Calculated properties

| Compound | Space group | experiment | Theory | Formation energy from the elements [eV per atom] |
|---|---|---|---|---|
| Al₂GaSbAs₂ | #1 | - | TPSS | -0.31 |
| W3Pt6CoCu2 | Cmmm | - | SevenNet-l3i5 (machine-learned potential) | -0.25 |
| Lu₃Zr | #221 | - | MACE-MPA-0 (machine-learned potential) | 0.06 |
| AgBr | #136 | AgBr (Fm-3m): formation enthalpy = -100.4 kJ/mol (298.15 K) | DFT (PBEsol) | -0.36 |
| Ti₄RhPd | #123 | - | MACE-MPA-0 (machine-learned potential) | -0.55 |
| KS₈ | #119 | - | HSE06 hybrid DFT | -0.04 |
| VNbAs₂P₂ | #8 | - | SOGGA | -0.64 |
| Sc₂HfS₄ | #65 | - | rVV10 | -1.94 |
| β-NbNO | - | - | DFT (PBEsol) | -1.90 |
| Rb₂CaMgF₆ | #225 | - | DFT (PBEsol) | -3.38 |
| ordered In₀.₄Ga₀.₄Al₀.₂As | #119 | - | DFT (PBEsol) | -0.27 |
| KLi₃AgNBr₂ | #160 | - | DFT (PBEsol) | -0.84 |